Calculated properties

Within PBEsol+SOC, PuOs2Si2 (#139) is found to have a density of states within about 0.2 eV of the Fermi level of 1.529 states/eV per atom, a largest spin moment on one atom of 4.331 μB and a largest orbital moment on one atom, in size of 2.738 μB.